DFT results

La4Ti3O12(0001) [R-3]/SnO2(101) [P4_2/mnm] heterostructure; r²SCAN+rVV10 with HSE06 band edges; E_v(La4Ti3O12) - E_v(SnO2) 0.900 eV; E_c(La4Ti3O12) - E_c(SnO2) 2.54 eV
Ag2BaSnSe4(100) [I222]/AgCuS(110) [Cmcm] heterostructure; r²SCAN+rVV10 with HSE06 band edges; E_v(Ag2BaSnSe4) - E_v(AgCuS) 0.0839 eV; E_c(Ag2BaSnSe4) - E_c(AgCuS) -0.172 eV
Fd-3m MgSc2S4(100) on I-4 Cu2ZnSnS4(100), fit 2; r²SCAN+rVV10 with HSE06 band edges; E_v(MgSc2S4) - E_v(Cu2ZnSnS4) -0.938 eV; E_c(MgSc2S4) - E_c(Cu2ZnSnS4) 0.341 eV
Bi2O2Se(101) [I4/mmm]/MoSe2(0001) [P6_3/mmc] heterostructure, fit 2; r²SCAN+rVV10 with HSE06 band edges; E_v(Bi2O2Se) - E_v(MoSe2) 0.394 eV; E_c(Bi2O2Se) - E_c(MoSe2) -0.0588 eV
Fm-3m CsF(100) on P42/mnm SnO2(110), fit 2; r²SCAN+rVV10 with HSE06 band edges; E_v(CsF) - E_v(SnO2) 0.632 eV; E_c(CsF) - E_c(SnO2) 5.12 eV
Pmc21 InGaN2(100) [wurtzite (11-20)] on Pm-3m KTaO3(110), fit 2; r²SCAN+rVV10 with HSE06 band edges; E_v(InGaN2) - E_v(KTaO3) 1.93 eV; E_c(InGaN2) - E_c(KTaO3) 0.0952 eV
BaZrO3(100) [Pm-3m]/NiF2(100) [P4_2/mnm] heterostructure; r²SCAN+rVV10 with HSE06 band edges; E_v(BaZrO3) - E_v(NiF2) 0.831 eV; E_c(BaZrO3) - E_c(NiF2) -0.479 eV
PbS(110) [Fm-3m]/Y3Al5O12(110) [Ia-3d] heterostructure; r²SCAN+rVV10 with HSE06 band edges; E_v(PbS) - E_v(Y3Al5O12) 3.07 eV; E_c(PbS) - E_c(Y3Al5O12) -2.73 eV
Pr2O2S(0001) [P-3m1]/CuInO2(01-12) [R-3m] heterostructure; r²SCAN+rVV10 with HSE06 band edges (remark: 4f levels left out); E_v(Pr2O2S) - E_v(CuInO2) -0.702 eV; E_c(Pr2O2S) - E_c(CuInO2) 1.49 eV
LaP(100) [Fm-3m]/RbCl(100) [Fm-3m] heterostructure; r²SCAN+rVV10 with HSE06 band edges; E_v(LaP) - E_v(RbCl) 3.99 eV; E_c(LaP) - E_c(RbCl) -2.23 eV
Pa-3 PtP2(110) on I4/mmm Bi2O2Se(103); r²SCAN+rVV10 with HSE06 band edges; E_v(PtP2) - E_v(Bi2O2Se) 0.439 eV; E_c(PtP2) - E_c(Bi2O2Se) 1.25 eV
LaSeF(0001) [P6_3/mmc]/CaSO4(100) [Cmcm] heterostructure; r²SCAN+rVV10 with HSE06 band edges; E_v(LaSeF) - E_v(CaSO4) 3.86 eV; E_c(LaSeF) - E_c(CaSO4) -1.91 eV
ZnS(110) [F-43m]/Si(110) [Fd-3m] heterostructure, fit 2; r²SCAN+rVV10 with HSE06 band edges; E_v(ZnS) - E_v(Si) -1.75 eV; E_c(ZnS) - E_c(Si) 0.540 eV [measured: the interface of Si with ZnS: valence band offset 0.7 eV (in size, (111) face)]
MoTe2(0001) [P6_3/mmc]/Zr3GeO8(101) [I-42m] heterostructure; r²SCAN+rVV10 with HSE06 band edges; E_v(MoTe2) - E_v(Zr3GeO8) 1.89 eV; E_c(MoTe2) - E_c(Zr3GeO8) -2.62 eV
BaMgF4(010) [Cmc2_1]/BaTiO3(010) [Amm2] heterostructure; r²SCAN+rVV10 with HSE06 band edges; E_v(BaMgF4) - E_v(BaTiO3) -3.46 eV; E_c(BaMgF4) - E_c(BaTiO3) 2.49 eV
P-421m BaTe3(100) on F-43m GaAs(111)A, fit 3; r²SCAN+rVV10 with HSE06 band edges; E_v(BaTe3) - E_v(GaAs) 0.0317 eV; E_c(BaTe3) - E_c(GaAs) 0.109 eV